DFT results

Mn₂KF₆ in Fm3̄m; r²SCAN+U; ρ_calc: 3.36 g/cm^3; density of states at the Fermi energy: 0.11 per eV per atom
Cs2AgPS4 in P-1; r²SCAN+rVV10; ρ_calc: 3.84 g/cm^3; energy relative to the most stable decomposition products: -10 meV atom⁻¹; cohesive energy per atom: 3.50 eV per atom